formula & space group & theory & result \\
\hline
indium antimony telluride & P$\bar{3}$m1, #164 & r2SCAN & share of sunlight that a flat surface absorbs 41 %; plasmonic quality −ε1/ε2 at 800 nm 0.00; reflectance at 800 nm 38 %; transmittance of daylight through a film 10 nm thick 16 %; contrast of the reflectance between polarisations at 800 nm 12 points; ratio of the second-greatest to the greatest of the three principal plasma energies 0.97 \\
Pd$_8$Pt$_{11}$Zn$_5$ & P4/mmm, #123 & r2SCAN & share of sunlight that a flat surface absorbs 29 %; plasmonic quality −ε1/ε2 at 633 nm 0.67; reflectance at 633 nm 69 %; transmittance of daylight through a film 10 nm thick 22 %; contrast of the reflectance between polarisations at 633 nm 6 points; ratio of the second-greatest to the greatest of the three principal plasma energies 1 \\
CaAuCd & Pnma, #62 & r2SCAN & share of sunlight that a flat surface absorbs 33 %; plasmonic quality −ε1/ε2 at 350 nm 0.61; reflectance at 350 nm 49 %; transmittance of daylight through a film 10 nm thick 27 %; contrast of the reflectance between polarisations at 350 nm 21 points \\
NbMoSeS$_2$ & P2$_1$/m, #11 & r2SCAN & share of sunlight that a flat surface absorbs 60 %; plasmonic quality −ε1/ε2 at 633 nm 0.00; reflectance at 633 nm 38 %; transmittance of daylight through a film 10 nm thick 39 %; contrast of the reflectance between polarisations at 633 nm 7 points; ratio of the second-greatest to the greatest of the three principal plasma energies 0.42 \\
Th$_7$Ru$_3$ & P6$_3$mc, #186 & r2SCAN & share of sunlight that a flat surface absorbs 31 %; plasmonic quality −ε1/ε2 at 633 nm 0.42; reflectance at 633 nm 67 %; transmittance of daylight through a film 10 nm thick 17 %; contrast of the reflectance between polarisations at 633 nm 7 points; ratio of the second-greatest to the greatest of the three principal plasma energies 1 \\
Ti$_5$Se$_4$ & I4/m, #87 & r2SCAN & share of sunlight that a flat surface absorbs 47 %; transmittance of daylight through a film 200 nm thick 0.0 % \\
YBi$_2$Te & P4/nmm, #129 & r2SCAN+rVV10 & share of sunlight that a flat surface absorbs 32 %; plasmonic quality −ε1/ε2 at 633 nm 0.63; reflectance at 633 nm 68 % \\
Ca2MgTl3 & P4/mmm & r2SCAN & share of sunlight that a flat surface absorbs 23 %; plasmonic quality −ε1/ε2 at 250 nm 1.00; reflectance at 250 nm 58 %; transmittance of daylight through a film 10 nm thick 47 % \\